DFT results

## Fe on Ga's site near the interface of amorphous Al2O3 on amorphous InGaZnO4, 0.4 Å into the amorphous InGaZnO4 from interface 2, at a site bonded to 5 O
HISS results
remark: one site in one model; shallow levels aren't counted
stable charge state at the VBM of amorphous InGaZnO4: 1 e
stable charge state at the CBM of amorphous InGaZnO4: -1 e

## O vacancy with 2 added F atoms near the amorphous HfO2/amorphous InGaZnO4 interface, at a depth of 5.7 Å in amorphous HfO2 from interface 1
TASK results
remark: one site in one model; shallow levels aren't counted; includes a wider rearrangement of the stack
stable charge state at the VBM of amorphous InGaZnO4: 2 e
stable charge state at the CBM of amorphous InGaZnO4: 0.00 e

## an O vacancy with added NH near the interface of amorphous SiO2 on amorphous InGaZnO4, 6.4 Å into the amorphous InGaZnO4 from interface 1
TASK results
remark: one site in one model; shallow levels aren't counted; the passivant doesn't stay bonded at the defect; a nearby site is lower; a lower state of another sort isn't counted; includes a wider rearrangement of the stack; a more oxidized form may be more stable
stable charge state at the VBM of amorphous InGaZnO4: 6 e